Simulation summary

Ag11V12O36 in Cm | r2SCAN | formation energy: -1.86 eV atom⁻¹
HfNiAs in P-6m2, without spin polarization | r2SCAN | formation energy: -0.85 eV atom⁻¹
DyPdSb in Pnma | r2SCAN | formation energy: -1.16 eV atom⁻¹
LiMgNi2Al3 in I4mm | r2SCAN | formation energy: -0.39 eV atom⁻¹
Mn3Rh4Pd2In2Sn in Pmmn | r2SCAN | formation energy: -0.54 eV atom⁻¹
ZnGa2GeN4 in I-42m | HSE06 | formation energy: -0.40 eV atom⁻¹
La12Ta3ReO28 in Pm | r2SCANh | formation energy: -3.55 eV atom⁻¹
LaTc4Ge2 in Cmmm | r2SCAN | formation energy: -0.46 eV atom⁻¹
Ag7Cu8GaAl16S32 in Cm | r2SCANh | formation energy: -0.93 eV atom⁻¹
NaTa7Nb2C9 in P4/mmm | r2SCAN | formation energy: -0.59 eV atom⁻¹
Cu3O in I-4m2 | r2SCAN | formation energy: -0.25 eV atom⁻¹
Zr4NbMo12SbO48 in P3 | r2SCAN+rVV10 | formation energy: -2.39 eV atom⁻¹